Formula, Symmetry, Theory, Intraband plasma frequency [eV], rms Fermi velocity ⟨v_F²⟩^(1/2) [×10⁵ m/s], Bulk resistivity × electron mean free path [×10⁻¹⁶ Ω m²], Lowest free-carrier plasma energy [eV], Largest intraband plasma frequency [eV], ρλ product along the best axis [×10⁻¹⁶ Ω m²]
Rh3PtB, No. 12, r2SCAN meta-GGA, 5.16, 3.80, 8.05, 4.59, 5.84, 6.31
VCr4Al, No. 123, r2SCAN meta-GGA, 3.52, 3.63, 16.1, 2.63, 3.89, 12.7
GeNbTe6, No. 12, r2SCAN+rVV10, 2.22, 3.58, 39.4, 1.04, 2.69, 28.1
Mg8SnBi2, No. 12, r2SCAN meta-GGA, 4.66, 7.27, 17.8, 4.06, 5.03, 15.7